Simulation summary

When [Au(C₃H₄N₂)(H₂O)₃]3+ (solvent: water) (square planar, singlet, ligand bound by 1 ring N, protonated at ring N; ligand, in any protonation state: pyrazole) is calculated with B3LYP-D4/C-PCM with 12 explicit outer waters, the average Au–N bond distance to the ligand ring is 2.006 Å, the average gold–water bond length is 2.001 Å, the H-bond count with outer waters (solute as donor) is 7 and the total number of HBs accepted from the outer solvating waters is 0.00.